Computed values

rock-salt SrO in Fm-3m, (110) surface, 3.6 Å film / LDA / calculated min. direct gap: 1.915 eV; vs expt.: bulk SrO (NaCl structure, Fm-3m): smallest direct gap 5.79 eV (2 K, at X)
β-Sn3N4 in P63/m, (0001) surface, 8.6 Å film / HSE06 (remark: doubtful: the cell's symmetry or starting geometry may have kept it from a lower structure) / electron affinity: 5.4 eV
CoPd3Ag5Sn3 in No. 156 / PBEsol / mean density of states in a window of roughly ±0.4 eV centred on EF: 0.571 states/eV per atom / spin polarization around the Fermi energy: -44.30 % / largest local spin magnetic moment μ_spin: 1.661 μ_B
MnP-type palladium monosilicide(100) surface in No. 62, 11.1 Å thick / PBE / mean density of states in a window of roughly ±0.2 eV centred on EF: 0.367 states/eV per atom
berndtite (stannic sulfide) in No. 164, sheet, 4-layer / PBEsol+D3(BJ) / calculated min. direct gap: 1.601 eV; vs expt.: bulk SnS2 (CdI2 type, P-3m1): smallest direct gap 2.88 eV (single crystal, forbidden direct transitions, optical absorption)
Cd2SiMoO7 in No. 8 / HSE06@PBE / calculated width of the largest electronic gap close to EF: 4.153 eV / calculated energy separation between the highest filled and lowest empty states: 4.153 eV
TiBrCl in P4/nmm, (100) surface, 6.9 Å film / PBEsol / largest local spin magnetic moment μ_spin: 1.649 μ_B
HfSiO4 (hafnium(IV) silicate) in No. 141, niobium dopant on a hafnium site (Nb_Hf), dopant: Nb, 25% / PBEsol / total spin moment per cell: 1 μ_B / largest local spin magnetic moment μ_spin: 0.531 μ_B
HfTaO4 in P4/mmm, (101) surface, 5.8 Å film / PBEsol / mean density of states in a window of roughly ±0.2 eV centred on EF: 0.699 states/eV per atom
VPt3 in Pm-3m, (111) surface, 8.9 Å film / revPBE / mean density of states in a window of roughly ±0.2 eV centred on EF: 1.151 states/eV per atom / spin polarization around the Fermi energy: 60.29 % / largest local spin magnetic moment μ_spin: 1.204 μ_B
HfWO4(010) surface in No. 65, 3.5 Å thick / r²SCAN / WF: 4.8 eV
ordered Sc0.8In0.2N in No. 87 / PBEsol / lattice parameter a: 7.140 Å / lattice parameter c: 4.501 Å / volumetric mass density: 5.278 g/cc / mean NN distance: 2.192 Å / average distance from In to its 6 nearest neighbors: 2.310 Å
SnGeSeTe in R3m, (11-20) surface, 10.6 Å film / vdW-DF-C09 / electron affinity: 4.1 eV
Nb2WVO8 in Cmm2, (010) surface, 3.4 Å film / revPBE (remark: not the ground state; doubtful: it includes the strain energy of another functional's geometry) / surface formation energy: 0.9 J/m²
CrPAs in No. 12, neutral phosphorus-on-arsenic antisite (P_As), periodic cell with 36 atoms / r²SCAN / mean density of states in a window of roughly ±0.4 eV centred on EF: 0.294 states/eV per atom
TiIn(11-20) surface in No. 187, 7.7 Å thick / PBE / WF: 3.7 eV